When Nb on Hf's site next to Si on Hf's site in monoclinic HfO2 in P21/c (charge 0, spin 1/2, about C1 symmetry, nucleus: Nb with 7 O at 2.01 to 2.27 Å, part of the defect and with the most spin) is calculated with r2SCAN on HSE06 geometries (remark: not checked against measurements; the sign means little, as η is near 1), the quadrupole coupling eQVzz/h of ⁹³Nb is -70.4 MHz.